With PBEsol, we obtain for hexagonal CsNaS in P6₃/mmc, No. 194 a formation energy of -1.03 eV per atom.